{"formula": "organosilicate glass (SiCOH) with CH3/Si = 1 (Si22C22O33H66 model)", "case": "one He atom, guest at the saddle point, in the migration bottleneck of one glass model, centred 1.73 Å from the nearest atom before gas insertion, tightest contact He to H 2.23 Å", "xc": "r2SCAN+rVV10", "remark": "the glass is a bond-switching model", "He Bader charge [e]": -0.01, "greatest distance moved by any atom of the glass [Å]": 0.86, "deformation energy of the glass [eV]": 0.03}
{"formula": "regular-density glassy SiO2 (structure created by bond switching)", "case": "one He atom, saddle-point configuration at one amorphous cell's Si7O7 ring bottleneck, nearest atom 2.42 Å from the center in the gas-free matrix, minimum penetrant–matrix distance He–O 2.46 Å", "xc": "r2SCAN+rVV10", "remark": "the glass is a bond-switching model", "He Bader charge [e]": -0.02, "greatest distance moved by any atom of the glass [Å]": 0.05, "deformation energy of the glass [eV]": 0.01}